HfSTe (P21/m), S_i[0] defect, 24-atom host supercell, chemical potentials taken from the elemental phases by optB88-vdW => defect formation energy 0.92 eV
YCuAl (P31m) by r²SCAN => unit-cell parameter a 7.030 Å, c lattice constant 3.999 Å